- Ge2InGaTe5 in P3m1: GGA-PBEsol (remark: doubtful: it includes the strain energy of another functional's geometry) E_form -0.18 eV atom⁻¹